DFT results

Formula & Symmetry & Theory & DOS within ~0.4 eV of E$_{F}$ [states/eV per atom] & Spin polarisation of the electronic states near the Fermi level [%] & max. atomic spin moment m$_{s}$ [μ_B] \\
\hline
IrMnCaGe$_{2}$ & I-4m2, no. 119 & LDA & 0.557 & -35.07 & 2.459 \\